1. SrNiH6 [R-3m], (11-20) surface, 4.7 Å film: r2SCAN+rVV10 surface energy σ 0.67 J/m2
2. Ni₅PdSe₈ [I-4m2, #119]: r2SCAN length of lattice vector a 7.102 Å, unit cell dimension c 10.04 Å
3. Ni3In [Pm-3m], Ga substituting for In, 1 in 8: LDA density of electronic states g(E) within roughly 0.4 eV on either side of the Fermi level 1.214 states/eV per atom, near-EF spin polarization -19.78 %, total magnetization of the cell 4.606 μB, maximum site-projected spin moment 0.219 μB
4. In₂Ag₃LiBa₂Ge₂ [Pmm2, #25]: TM reflectance R at λ = 589 nm 53.15 %, refractive index at 589 nm 1.810, extinction coefficient at 589 nm 2.749, refractive index at 193 nm 0.902, extinction coefficient at 193 nm 1.616
5. PdLaGe₂Si [I4mm, #107], (100) surface plane, 8.9 Å film: PBEsol work function Φ 3.80 eV
6. Ga₄ZnPt₃Y₂ [P-4m2, #115], neutral antisite Zn on the Y sublattice (Zn_Y), 30-atom cell, from the pure elements: r2SCAN+SOC (remark: doubtful: it includes the strain energy of another functional's geometry) formation enthalpy 3.69 eV
7. Al₃AuPt₂Zr₃ [P-62m, #189]: SOGGA V/N 17.6 Å³ per atom
8. SnCu₈ [I4/mmm, #139], neutral antisite Sn on the Cu sublattice (Sn_Cu) (next to 10 Cu and 2 Sn), 27-atom cell: r2SCAN average displacement of first-nearest-neighbor atoms away from the defect site 0.058 Å, maximum displacement of a host atom from its unrelaxed position 0.116 Å
9. Al₃PtCa₂ [P6₃/mmc, #194], neutral Al vacancy (V_Al), 36-atom cell: r2SCAN density of electronic states g(E) within roughly 0.4 eV on either side of the Fermi level 0.364 states/eV per atom
10. SnSi₃C [C2/m, #12], neutral Si vacancy (V_Si) (next to 1 C), 30-atom cell, from the pure elements: optB86b-vdW (remark: doubtful: it includes the strain energy of another functional's geometry) formation enthalpy -1.54 eV
11. Ag₂PtMg₆ [P-3m1, #164], (10-11) surface plane, 14.7 Å film: PBEsol calculated energy gap 0.00 eV
12. Au₄PtCr₃ [Cmmm, #65]: PBEsol (remark: not the ground state; doubtful: it relaxed to a cell whose proportions differ from the given one's by over 8%) ΔHf 0.21 eV per atom
13. SnAu₄Mg₂ [C2/m, #12], neutral Sn vacancy (V_Sn), 42-atom cell: HSE06 density of electronic states g(E) within roughly 0.4 eV on either side of the Fermi level 0.260 states/eV per atom
14. Y2Ni6B [Fm-3m]: PBEsol calculated energy gap 0.00 eV
15. Zn₁₁Yb [I4₁/amd, #141], Ga-for-Zn substitution (Ga_Zn) (site 1 of 3), 1 in 22: r2SCAN+D4 (remark: doubtful: it includes the strain energy of another functional's geometry) substitution energy 0.23 eV
16. SnNiSc [P-62m, #189]: r2SCAN density of electronic states g(E) within roughly 0.2 eV on either side of the Fermi level 0.337 states/eV per atom
17. Fe₂LaSi [R-3m, #166], (11-20) surface plane, 6.1 Å film: r2SCAN magnetic moment per atom 1.18 μB/atom
18. AuPd [Pmma, #51], (100) surface plane, 9.3 Å film: r2SCAN+SOC (remark: doubtful: it includes the strain energy of another functional's geometry) surface energy σ 1.22 J/m2
19. AgFe₂S₃ [P2₁/c, #14]: HISS magnetic moment per atom 1.00 μB/atom
20. Al₂VTi₃C₂ [P-3m1, #164], Ta-for-Ti substitution (Ta_Ti) (site 3 of 3), 16.7% Ta: r2SCAN+SOC density of electronic states g(E) within roughly 0.4 eV on either side of the Fermi level 0.409 states/eV per atom
21. Cu₂Tl₂GeTe₄ [Fmm2, #42], neutral antisite Tl on the Te sublattice (Tl_Te) (site 2 of 2), 36-atom cell, from the pure elements: LDA (remark: doubtful: it includes the strain energy of another functional's geometry) formation enthalpy 0.96 eV
22. GaPtBa₂ [R3m, #160]: r2SCAN+D3(BJ)-ATM calculated energy gap 0.00 eV
23. InCuNi₂ [I-4m2, #119], (100) surface plane, 3.7 Å film: HSE06 (remark: doubtful: it includes the strain energy of another functional's geometry) surface energy σ 1.42 J/m2
24. MoWPt4Ni3 [Cm]: rMS-RPBEl (remark: doubtful: it includes the strain energy of another functional's geometry) ΔHf -0.29 eV per atom
25. TaMoSi, (010) film, about 12 Å thick ({100} on the underlying tetragonal axes), with V for the outermost Ta: r2SCAN (remark: doubtful) work function Φ 3.97 eV
26. Y3Rh2AuIn3 [P31m], neutral In-on-Rh antisite, 27-atom cell, from the pure elements: rVV10 (remark: doubtful: it includes the strain energy of another functional's geometry) formation enthalpy 1.12 eV
27. PbO₂ [Pnma, #62], Cd-for-Pb substitution (Cd_Pb), 12.5% Cd: HSE12s density of electronic states g(E) within roughly 0.4 eV on either side of the Fermi level 0.181 states/eV per atom
28. ZnPdY [P31m, #157], Hf-for-Y substitution (Hf_Y), 1 in 9: PBEsol substitution energy 0.72 eV
29. Pb2SnS2Te [P-3m1], (10-10) surface, 11.1 Å film: PBEsol (remark: doubtful: the cell's symmetry or starting geometry may have kept it from a lower structure) EA 4.04 eV
30. Pd₃MgCa₂Sb₄ [P-4m2, #115], neutral native Ca interstitial (Caᵢ), 30-atom cell, from the pure elements: GAM (remark: doubtful: it includes the strain energy of another functional's geometry) formation enthalpy 1.20 eV
31. AlCsH₂ [Cmcm, #63]: PET-OMat-S+D3(BJ) (machine-learned potential) lowest ω_opt(Γ) (< 0 if imaginary) 53.13 cm^-1
32. Cd₅MgS₄Te₂ [P3m1, #156], neutral Te vacancy (V_Te) (next to 1 Cd and 3 Mg), 36-atom cell: PBEsol calculated E_gap (HOMO-LUMO) 0.000 eV